First-principles data

- sodium lithium neptunium sulfide (NaLi2Np3S6) [No. 12]: r²SCAN net magnetic moment 1.0 μB/atom
- V4CNS2 [No. 164]: r²SCAN net magnetic moment 0.0 μB/atom